First-principles data

Within GGA-PBE, As substituting for C in In2CTe in No. 160 (1-in-7 replacement) (remark: doubtful) is found to have a c lattice constant of 22.18 angstrom.
N substituting for O in HfO2 in P42/nmc (under +1% of biaxial strain in the (001) plane, 25% N) was studied in GGA-PBE, where its c lattice constant equals 5.269 angstrom, its average distance from the dopant site to its 2 nearest neighbors equals 2.150 angstrom and its volume change per atom equals 1.264 %.
Within GGA-PBE, F substituting for O (next to 1 Ga and 3 Zn) in InGaZnO4 in R3m (25% F) (remark: doubtful) is found to have a c lattice constant of 30.70 angstrom and a volume change per atom of 16.59 %.
Al substituting for Hg in Zn2HgSeTe2 in No. 119 (1-in-5 replacement) was studied in GGA-PBEsol (remark: doubtful), where its c lattice constant equals 18.18 angstrom.
MoSi2-type AlAu2 in I4/mmm was studied in GGA-PBEsol (remark: doubtful), where its c lattice constant equals 8.834 angstrom.
Ba substituting for Lu in lutetium fluoride (LuF3) in No. 164 (1-in-9 replacement) was studied in GGA-PBE (remark: doubtful), where its c lattice constant equals 4.352 angstrom and its volume change per atom equals 6.277 %.
Sn substituting for Sb in schafarzikite-type zinc antimonite (1-in-8 replacement) was studied in GGA-PBEsol, where its c lattice constant equals 6.089 angstrom, its average distance from the dopant site to its 3 nearest neighbors equals 2.050 angstrom and its volume change per atom equals -0.748 %.
Within PBE+D3(BJ), Cl substituting for S (next to 3 Mo) in TaMoS2Se2 in No. 156 (doped with 25% chlorine and biaxially strained by -1.5% in the (0001) plane) (remark: doubtful) is found to have a c lattice constant of 12.44 angstrom.
Ag substituting for Mg in Mg2CdAs2 in No. 115 (with 25% silver) was studied in GGA-PBE, where its c lattice constant equals 7.248 angstrom, its average distance from the dopant site to its 11 nearest neighbors equals 3.107 angstrom and its volume change per atom equals -0.737 %.
KAlF4 in I-4m2 was studied in GGA-PBE (remark: doubtful), where its c lattice constant equals 3.727 angstrom.
Sb substituting for Pb (site 6 of 6) in Pb6SSe3Te2 in P3m1 (1 in 18) was studied in r²SCAN (remark: doubtful), where its c lattice constant equals 21.84 angstrom.
N substituting for O (next to 3 Cd and 1 Mg) in Mg3CdZn2O6 in No. 156 (with 16.7% nitrogen) was studied in LDA (remark: doubtful), where its c lattice constant equals 15.96 angstrom.
N substituting for Se in hafnium diselenide (HfSe2) in No. 164 (doped with 12.5% nitrogen and biaxially strained by -0.5% in the (0001) plane) was studied in PBE+D3(BJ), where its c lattice constant equals 5.943 angstrom, its average distance from the dopant site to its 3 nearest neighbors equals 2.054 angstrom and its volume change per atom equals -2.502 %.
Li substituting for Zn in Cd2ZnTe3 in No. 156 (1-in-4 replacement) was studied in GGA-PBEsol (remark: doubtful), where its c lattice constant equals 11.02 angstrom.
Within GGA-PBE, Ag substituting for Cu in cupric oxide (CuO) in No. 131 (with 25% silver) is found to have a c lattice constant of 5.199 angstrom, an average distance from the dopant site to its 4 nearest neighbors of 2.212 angstrom and a volume change per atom of 8.240 %.
In substituting for Hg (site 3 of 5) in Cd2Hg5Te7 in No. 160 (with 20% indium) was studied in GGA-PBEsol (remark: doubtful), where its c lattice constant equals 79.13 angstrom.
Ga substituting for Mg (7-fold site) in magnesium antimonide (Mg3Sb2) in No. 164 (1-in-27 replacement) was studied in r²SCAN (remark: doubtful), where its c lattice constant equals 7.217 angstrom.
Within PBE+D3(BJ), Nb substituting for W (site 1 of 2) in WMoS3Se in No. 156 (1-in-6 replacement) (remark: doubtful) is found to have a c lattice constant of 24.42 angstrom.
MoWO6 in P4mm was studied in GGA-PBE (remark: doubtful), where its c lattice constant equals 4.107 angstrom.
Pb2SnGeCl8 in No. 6 was studied in GGA-PBE (remark: doubtful), where its c lattice constant equals 10.66 angstrom.
Within GGA-PBE, Sn substituting for In in Al3In in R-3m (under -1.5% of biaxial strain in the (111) plane, 11.1% Sn) (remark: doubtful: differences from other cells or methods may come from unequal k-meshes, smearings or other settings) is found to have a c lattice constant of 7.602 angstrom, an average distance from the dopant site to its 12 nearest neighbors of 3.022 angstrom and a volume change per atom of 1.879 %.
Within rev-vdW-DF2, Sb substituting for Te (next to 3 W) in ordered W0.5Mo0.5Te2 in No. 187 (1-in-16 replacement) (remark: doubtful) is found to have a c lattice constant of 13.99 angstrom.
Within GGA-PBE, Sb substituting for Te (site 2 of 4) in PbSn4SeTe4 in Fmm2 (1 in 12) is found to have a c lattice constant of 32.18 angstrom, an average distance from the dopant site to its 6 nearest neighbors of 3.133 angstrom and a volume change per atom of -1.153 %.
Within GGA-PBE, α-cristobalite silica (remark: doubtful) is found to have a c lattice constant of 7.111 angstrom. Experiment gives SiO2 (P41212) a = 4.97, c = 6.93 Å (α-cristobalite, 298 K).